CsRbTe2 (P-6m2) by r2SCAN meta-GGA → volume 51.5 Å³/atom
PbIBr (Pnma) by r²SCAN+rVV10 → energy above competing phases 6 meV/atom
Au1 Dy1 Ge1 (P6_3mc) by r2SCAN meta-GGA → energy of formation -0.93 eV/atom
RbCaAlF6 (F-43m), start: r²SCAN by G0W0@r²SCAN → least direct gap by G0W0 from r2SCAN 12.19 eV, excess of the least direct gap over the band gap by G0W0 from r2SCAN 0.00 eV
Hf3TaAs2Te3 (R3m) by r²SCAN+rVV10 → energy of formation -0.81 eV/atom
alpha-BeSO4 by DFT (PBE) → density 2.36 g/cm³, cohesive energy 5.03 eV/atom; vs measured: density 2.443 g/cm³ (tetragonal, 298 K)
LuAgAu2O4 (P-1) by vdW-DF3-opt2 → net moment 0.00 μB/atom
Ir1 Na2 P1 (P4/nmm) by r2SCAN meta-GGA → net moment 0.00 μB/atom